compound & symmetry & theory & remark & formation energy per atom [eV per atom] \\
\hline
Ni$_2$TaTiSi$_4$ & P2/m, #10 & GGA-PBEsol & doubtful: it includes the strain energy of another functional's geometry & -0.49 \\